[PBEsol] m-phase Hf0.5Zr0.5O2 (P21/c) containing aluminum at 6.25% and phosphorus at 6.25% of all cations, unstressed, disorder represented by a single Hf14Zr14Al2P2O64 quasirandom cell (remark: not checked against measurements; a more distorted form of the stress-free monoclinic phase is lower): total energy difference with respect to the polar Pca2_1 polymorph = -61.5 meV per formula unit
[a mean-field microkinetic model on RPBE//rev-vdW-DF2 (worse than guessing on published processes)] thermal ALD of NiAl on Al-terminated NiAl(100) from Ni(Me-amd)2, then Al(N(CH3)2)3, then H2, doses: 10 Pa for 2 s then 100 Pa for 10 s then 100 Pa for 10 s, with 5 s purges, Me-amd: N,N'-dimethylacetamidinate (remark: this model missed its lab check; growth from the precursor alone may be false; the precursor already loosens a ligand as it lands; the model has no sink for the precursor's carbon, so any that stays limits growth; saturation is unsure, as dense layers rebuild the surface; unlimited, CVD-like growth from an endless supply of gas, off the film's composition, with solid C favoured; not yet steady): net Al loading per cycle at T = 200 °C = 2.2 atoms/nm², net Ni loading per cycle at T = 200 °C = 80 atoms/nm²
[r2SCAN] layered hexagonal AlN alloyed with Ca and Zr (16.7% and 16.7% of the cation sublattice, respectively), flat layers imposed, Al32Ca8Zr8N48 SQS supercell, one configuration, coherent with wurtzite (0001) at +1% biaxial strain (remark: the same calculation in HSE06 missed its lab check): computed bandgap (counting any defect levels) = 1.01 eV
[r2SCAN molecular dynamics] InGaAs2, recoiling In atom, CuAu-ordered zinc blende structure, bonded to 4 As, 144-atom cell at 0 K, kicked along [-0.52 -0.3 1], 24° from pointing at a bonded neighbour, on a line that passes 1.1 Å from the As atom 2.4 Å ahead, one trajectory after a recoil of 17.2 eV: ΔE_pot at 73.37 fs (relative to the pristine crystal) = 8.21 eV, ΔE_pot at 115.82 fs (relative to the pristine crystal) = 12.07 eV, ΔE_pot at 167.99 fs (relative to the pristine crystal) = 12.19 eV, ΔE_pot at 250.49 fs (relative to the pristine crystal) = 13.58 eV, ΔE_pot at 377.99 fs (relative to the pristine crystal) = 10.14 eV, ΔE_pot at 557.99 fs (relative to the pristine crystal) = 9.74 eV
[rev-vdW-DF2] bare RuO2(110), ordered monolayer of the phosphonic acid C8H19O3P (R-PO(OH)2 → RPO3H* + H*, R = octyl, H* on a surface anion) (remark: this kind of calculation missed its lab check; r2SCAN+rVV10's magnetism here may be an artefact; at one density or more, not every molecule is bonded to the surface; at one density or more, protons moved, so the layer isn't quite the equation's product; at one density or more, without spin, though the layer may be magnetic): most stable coverage by energy per molecule (among 2.55, 3.4 and 5.1) = 2.55 molecules/nm²
[HSE06 ΔSCF on r2SCAN+rVV10 geometries] a-SiO2 with F coverage of 4.1 nm⁻², C atom (bonded to 2 H, N and C; C-N 1.46 Å, C-C 1.52 Å; one of 7 alike) of intact adsorbed Hf(NEt2)4, areal coverage of 0.69 per square nanometer (remark: its lab check passed, but had no case like this; one small patch, and a learned potential made the glass; the surface is metastable, as it has a lower form): C 1s BE (vs. E_vac of the adsorbate-free surface, one-point calibration to experiment) = 291.19 eV
[ωB97M-V//r2SCAN+rVV10] F-covered monoclinic HfO2(-111), 18.3 F atoms/nm², ligand transfer F* + TiCl4 → Cl* + TiFCl3, which hands Cl to a top Hf atom (originally bonded to 5 F and 3 O; already with 1 Cl in place of as many F), 1.31 nm² surface cell (remark: not checked against measurements; the starting surface has a lower form; the surface is metastable, as it has a lower form): energy of the deepest well located, relative to the separated reactants = -1.23 eV
[rev-vdW-DF2] reaction SiHCl3* → SiCl3* + H* on Si-terminated MnP-type RhSi(011) (axes b < a < c) precovered with 3.8 CH2CHCH2 per nm², surface cell area 1.58 nm² (remark: this method missed its lab check on clean surfaces' barriers; the layer has a lower arrangement that the search missed; the layer rearranges into a higher form than its reference, and a lower one may exist; it binds differently on the clean surface; further bonds break past the saddle): transition-state destabilisation relative to the clean surface, both energies referenced to the gas (positive = less stable) = 0.49 eV
[rev-vdW-DF2] MoO2Cl2 adsorbed on the Mo(321) surface precovered with 7.2 × 10^14 Cl atoms/cm², surface cell area 1.11 nm² (remark: the layer rearranges into a higher form than its reference, and a lower one may exist): q_ads (Bader) = -2.01 e, adsorption-induced work function shift Δφ = 0.09 eV, maximum harmonic vibrational wavenumber of the adsorbate = 584 cm⁻¹
[B2GP-PLYP-D3(BJ)//ωB97X-D3(BJ)] gas-phase dissociative ionization e⁻ + PtHMe(cod) → PtH(cod) + CH3⁺ + 2 e⁻, cod: 1,5-cyclooctadiene (remark: not checked against measurements): 0 K thermochemical limit for the reaction = 12.88 eV
[r2SCAN ΔSCF on r2SCAN+rVV10 geometries] clean TiN(100) surface, C atom (in CH3; bonded to 3 H, and to Ti of the surface) of the adsorbed product of the step AlMe2(OiPr) → AlMe(OiPr)* + Me*, areal coverage of 0.86 per square nanometer (remark: its lab check passed, but had no case like this; the program warned about the relaxation's electronic state; the product may have lower forms; the hole is probably overscreened in this small cell): EB(C 1s) (EF = 0, calibrated to one experimental line) = 283.22 eV
[PBEsol on r2SCAN geometries] Ti2AlN (P6_3/mmc), vacancy-mediated indium diffusion, replacing aluminum, with an aluminum-site vacancy as its partner (remark: the same calculation in r2SCAN missed its lab check; diffusion in real samples may be far faster): Q with thermal equilibrium vacancies (relative to bulk Al) = 3.78 eV
[rev-vdW-DF2] CCCHC(C)O adsorbed on η2-CuAl(001) terminated by Al and Cu (axes b < c < a) (remark: this method missed its lab check; the surface itself rearranges): energy of formation from CH4(g), H2O(g) and H2(g) = 7.23 eV
[LAK on r2SCAN geometries] a-In-Zn-O (cation ratio In:Zn = 1:1), In atom (bonded to 4 O; to 6 O without the defect; 2.72 Å from the defect) at an O vacancy (charge +2; the missing O was bonded to 4 In; nearest metals In at 2.3 Å, In at 2.5 Å, In at 2.7 Å, In at 2.8 Å and Zn at 3.1 Å) (remark: such values missed their lab check, which had only other elements; a learned potential made the glass; includes a lasting rearrangement of the glass): C_Q (e²qQ/h) of ¹¹⁵In = 281 MHz
[HSE06-D3//r2SCAN+rVV10] SiH2I2 adsorbed on Si(111), with one Cl on each top Si atom, coverage 0.87 per nm², intact (remark: not checked against measurements): Ead (negative values indicate attraction to the surface) = -0.46 eV
[PBEsol on r2SCAN geometries] TaN (P-62m), Re migration by the interstitial mechanism (remark: not checked against measurements; may not be converged with the cell's size): formation energy of the highest transition state for Re migration, referenced to bulk Re = 11.54 eV
[r2SCAN+rVV10] isolated Au atom on a single MoSe2 layer: minimum adatom–Se distance at the TS of the lowest-barrier hop = 2.46 Å, transition-state height above the clean surface's topmost atom, for the lowest-barrier hop = 2.33 Å, net Bader charge at the saddle point of the lowest-energy hopping path = -0.13 e, adatom local spin magnetic moment, magnitude, by Hirshfeld analysis at the saddle of the minimum-barrier hop = 0.62 μB
[r2SCAN with half a core hole] amorphous Ga-Zn oxide (Ga:Zn = 5:1), O atom (neighbours Ga at 1.82 Å (which has 4 O), Zn at 1.95 Å (4 O), Ga at 2.01 Å (4 O); 2.88 Å from the defect) at an O vacancy (charge 0; the missing O was bonded to 3 Ga; nearest metals Ga at 1.5 Å, Ga at 1.5 Å, Ga at 2.0 Å, Ga at 3.2 Å and Zn at 3.3 Å), 1 eV broadening, energy scale calibrated to ZnO's measured peak (remark: such values missed their lab check; a learned potential made the glass): oxygen K-edge photoabsorption onset (defined by σ reaching 0.25 Mb) = 531.78 eV, E_centroid (O K-edge XAS, 528–548 eV) = 538.59 eV, E_peak (O K-edge XAS, peak 1 of 2) = 535.7 eV, O K-edge absorption peak energy (2nd of 2 peaks) = 538.9 eV
[r2SCAN] Ti (P6_3/mmc), iron on the titanium sublattice at the γus configuration for (10-10) slip by 1/3[-12-10] (remark: this method probably overstates the magnetism): nearest-neighbor distance of Fe on the site nearest the fault plane = 2.556 Å, dNN(Fe) far from the fault = 2.815 Å
[ωB97M-V//ωB97X-D3(BJ)] gas-phase formation of TiH2Cl2 and HCl from TiHCl3 and H2 by protonolysis (remark: this method missed its lab check on transition metals' reaction enthalpies): ΔrH(298 K) = 175.7 kJ/mol, reaction Gibbs energy ΔrG at 100 °C and 1 bar = 164.5 kJ/mol, reaction Gibbs energy ΔrG at 200 °C and 1 bar = 161.5 kJ/mol, reaction Gibbs energy ΔrG at 300 °C and 1 bar = 158.6 kJ/mol, reaction Gibbs energy ΔrG at 400 °C and 1 bar = 155.8 kJ/mol
[RPBE//rev-vdW-DF2] reaction SiH3CH3* → CH3* + SiH3* on Si-terminated IrSi(011) (axes b < a < c) precovered with 8.9 CH3 per nm², surface cell area 1.57 nm² (remark: the layer has a lower arrangement that the search missed; the barrier may be too high, as the path starts above the reactants' lowest state; counts from the reactant's rearranged layer; the top may be too high, as its layer is in a higher form than the reactant's; the barrier may be too low, as DFT didn't follow the whole path): reverse Ea relative to isolated adsorbed products = 1.92 eV, TS energy vs. gas-phase reactant = 3.71 eV
[r2SCAN+rVV10] vitreous Ga2O3, reaction Ga-O + H2S → Ga-SH + H-O of one molecule with one Ga-O bond, one bond chosen as representative, 1.88 Å long, coordination 4 O at the attacked Ga and 3 Ga at the leaving O, angles to the bond at that O 123° and 136° (remark: this method missed its lab check on reaction energies; a learned potential made the glass; other bonds change too; the search is unsure in glasses with a metal; the molecule falls apart with no barrier; includes a lasting rearrangement of the glass): ΔG of reaction at 25 °C, 1 bar per gas = 2.67 eV, ΔG of reaction at 400 °C, 1 bar per gas = 3.35 eV, ΔG of reaction at 900 °C, 1 bar per gas = 4.22 eV
[ωB97X-D3(BJ)] gaseous Ti(MeCp)H3⁻, doublet, anion of: trihydrido(methylcyclopentadienyl)titanium: shortest central atom–ligand distance d(Ti–C) = 2.351 Å, center-to-ligand d_max(Ti–C) = 2.471 Å, shortest central atom–ligand distance d(Ti–H) = 1.793 Å, center-to-ligand d_max(Ti–H) = 1.820 Å, smallest H–Ti–H valence angle = 99 deg, maximum bond angle θ(H-Ti-H) = 109 deg
[r2SCAN+rVV10] bare rutile SnO2(110), etch step *SnCl2 + HCl(g) → *SnCl2-Cl + H (on 1 O) (HCl splitting its H-Cl bond; once the site has reacted with 2 HCl), 1.29 nm² cell (remark: not checked against measurements; a lower path may exist; a surface atom is also pulled from its site; no saddle was found; sensitive to the slab's thickness; the barrier from the intact adsorbed state is unknown): kinetic barrier from the starting point of the reaction pathway = 0.00 eV